Simulation summary

| formula | space group | method | result |
|---|---|---|---|
| tetragonal Zr₄IrPt intermetallic | #124 | PBEsol | elastic modulus C33 235.2 GPa; elastic modulus C44 34.01 GPa; Poisson's ratio (Voigt–Reuss–Hill average) 0.394; polycrystalline P-wave velocity 4.313 km s⁻¹; S-wave velocity of the polycrystalline material 1.801 km s⁻¹; elastic Debye temperature θ_D 224.8 K |
| tetragonal barium zinc bismuth antimonide BaZnBiSb | #139 | PBEsol | elastic modulus C33 47.70 GPa; elastic modulus C44 22.81 GPa; Poisson's ratio (Voigt–Reuss–Hill average) 0.256; polycrystalline P-wave velocity 3.091 km s⁻¹; S-wave velocity of the polycrystalline material 1.770 km s⁻¹; elastic Debye temperature θ_D 188.8 K |
| tetragonal Sr₄Zn intermetallic | #139 | PBEsol | elastic modulus C33 27.36 GPa; elastic modulus C44 12.76 GPa; Poisson's ratio (Voigt–Reuss–Hill average) 0.224; polycrystalline P-wave velocity 3.095 km s⁻¹; S-wave velocity of the polycrystalline material 1.847 km s⁻¹; elastic Debye temperature θ_D 175.3 K |
| tetragonal iridium gold silicide Ir₂AuSi₂ | #139 | PBEsol | elastic modulus C33 379.6 GPa; elastic modulus C44 76.03 GPa; Poisson's ratio (Voigt–Reuss–Hill average) 0.340; polycrystalline P-wave velocity 4.682 km s⁻¹; S-wave velocity of the polycrystalline material 2.304 km s⁻¹; elastic Debye temperature θ_D 311.6 K |
| tetragonal NbPd₈ intermetallic | #139 | PBEsol | elastic modulus C33 271.0 GPa; elastic modulus C44 108.2 GPa; Poisson's ratio (Voigt–Reuss–Hill average) 0.340; polycrystalline P-wave velocity 5.147 km s⁻¹; S-wave velocity of the polycrystalline material 2.534 km s⁻¹; elastic Debye temperature θ_D 345.7 K |
| rhombohedral Cu₃TaSSe₃ | #160 | PBEsol | elastic modulus C33 64.58 GPa; elastic modulus C44 29.84 GPa; Poisson's ratio (Voigt–Reuss–Hill average) 0.242; polycrystalline P-wave velocity 3.478 km s⁻¹; S-wave velocity of the polycrystalline material 2.029 km s⁻¹; elastic Debye temperature θ_D 241.1 K |
| tetragonal Ti₄Ga₅Sn intermetallic | #83 | PBEsol | elastic modulus C33 190.5 GPa; elastic modulus C44 93.70 GPa; Poisson's ratio (Voigt–Reuss–Hill average) 0.241; polycrystalline P-wave velocity 5.561 km s⁻¹; S-wave velocity of the polycrystalline material 3.250 km s⁻¹; elastic Debye temperature θ_D 426.6 K |
| tetragonal ZrTiCu intermetallic | #129 | PBEsol | elastic modulus C33 169.8 GPa; elastic modulus C44 59.88 GPa; Poisson's ratio (Voigt–Reuss–Hill average) 0.337; polycrystalline P-wave velocity 5.264 km s⁻¹; S-wave velocity of the polycrystalline material 2.613 km s⁻¹; elastic Debye temperature θ_D 341.9 K |
| tetragonal Al₂Se₂Te | #109 | r²SCAN | elastic modulus C33 45.51 GPa; elastic modulus C44 20.87 GPa; Poisson's ratio (Voigt–Reuss–Hill average) 0.210; polycrystalline P-wave velocity 3.671 km s⁻¹; S-wave velocity of the polycrystalline material 2.224 km s⁻¹; elastic Debye temperature θ_D 238.5 K |
| tetragonal lithium thiogallate (LiGaS₂) | #122 | PBEsol | elastic modulus C33 63.75 GPa; elastic modulus C44 32.19 GPa; frequency of the highest optical mode at Γ in the computed cell 384.8 cm⁻¹; Poisson's ratio (Voigt–Reuss–Hill average) 0.312; polycrystalline P-wave velocity 5.079 km s⁻¹; S-wave velocity of the polycrystalline material 2.653 km s⁻¹ |
| tetragonal Ti₈Nb intermetallic | #139 | PBEsol | elastic modulus C33 131.2 GPa; elastic modulus C44 57.79 GPa; Poisson's ratio (Voigt–Reuss–Hill average) 0.392; polycrystalline P-wave velocity 5.527 km s⁻¹; S-wave velocity of the polycrystalline material 2.332 km s⁻¹; elastic Debye temperature θ_D 306.7 K |
| hexagonal ZrAuIn intermetallic | #194 | PBEsol | elastic modulus C33 211.3 GPa; elastic modulus C44 27.54 GPa; Poisson's ratio (Voigt–Reuss–Hill average) 0.366; polycrystalline P-wave velocity 3.952 km s⁻¹; S-wave velocity of the polycrystalline material 1.815 km s⁻¹; elastic Debye temperature θ_D 224.5 K |
| tetragonal copper mercury aluminum sulfide CuHg₂AlS₄ | #82 | r²SCAN | elastic modulus C33 85.68 GPa; elastic modulus C44 33.33 GPa; Poisson's ratio (Voigt–Reuss–Hill average) 0.349; polycrystalline P-wave velocity 4.178 km s⁻¹; S-wave velocity of the polycrystalline material 2.014 km s⁻¹; elastic Debye temperature θ_D 241.1 K |
| rhombohedral Mg₂RhAl₃ intermetallic | #166 | PBEsol | elastic modulus C33 225.1 GPa; elastic modulus C44 69.22 GPa; Poisson's ratio (Voigt–Reuss–Hill average) 0.239 |
| BaCo2Si2 | I4/mmm | PBEsol | elastic modulus C33 80.84 GPa; elastic modulus C44 62.31 GPa; Poisson's ratio (Voigt–Reuss–Hill average) 0.230; polycrystalline P-wave velocity 5.036 km s⁻¹; S-wave velocity of the polycrystalline material 2.984 km s⁻¹; elastic Debye temperature θ_D 375.9 K |
| tetragonal TiAuAl₂ intermetallic | #123 | HISS | elastic modulus C33 222.7 GPa; elastic modulus C44 84.92 GPa; Poisson's ratio (Voigt–Reuss–Hill average) 0.272 |